Computed values

Calculations on HfTeSCl2 (space group Cm, monoclinic) with HSE06+D3(BJ) yield an onset of strong absorption (10 per μm) of 2.392 eV, a reflectance at 589 nm of 24.52 %, a refractive index at 589 nm of 2.950, an extinction coefficient at 589 nm of 0.173, a refractive index at 193 nm of 1.867 and an extinction coefficient at 193 nm of 1.187.
With HSE06, we obtain for Ca substituting for Ba in Ba2Se3 (space group Cmc21) (1 in 12) a substitution energy of 0.60 eV.
Calculations on Se at the P position (Se_{P}) in Ni8In2P (space group P4/mmm, tetragonal) (on 1 of 4 sublattice sites) with AM05 (remark: doubtful: it includes the strain energy of another functional's geometry) yield a substitution energy of 1.66 eV.
Calculations on the (100) surface of Ga3NP2 (space group I-4m2, tetragonal) (film thickness 7.3 Å) with SCAN yield a calculated smallest direct gap of 0.762 eV.